DFT results

Calculations on W4Mn3 (space group P6/mmm) with r2SCAN yield a N_5d(E<sub>F</sub>) of W in states/(eV·W atom) of 0.50 and a N_3d(E<sub>F</sub>) of Mn in states/(eV·Mn atom) of 0.59.